diamond cubic Si [Fd-3m], S on Si's site next to interstitial C, charge +1, spin 1/2, about Cs symmetry, nucleus: Si with 1 C at 1.89 Å and 3 Si at 2.34 to 2.43 Å, 1.89 Å from the atom with the most spin
functional: DD-PBE0 on HSE06 geometries
remark: the isotropic part lacks core polarization
Si-29 contact hyperfine constant: 20.2 MHz
anisotropic HF interaction constant b for ²⁹Si (defined by A∥ = a + 2b): 1.06 MHz